First-principles data

Compound & System & Theory & Remark & Core-level Ta 4f7/2 binding energy (from the Fermi level, calibrated to one measured line) [eV] & Core-level Ta 4f7/2 binding-energy shift (relative to the substrate's own line) [eV] \\
\hline
clean Ta(110) surface & surface Ta atom (bonded to 2 H and 10 Ta, and to Si of the adsorbate; 0.1 Å above the adsorbate-free surface's top heavy atom) beside reacted SiH4 (split into SiH (on Ta) and 3 × H (on Ta)), surface concentration Γ = 0.81 nm⁻² & PBEsol ΔSCF on r²SCAN+rVV10 geometries & its lab check passed, but had no case like this; other products may be lower & 22.28 & 0.71 \\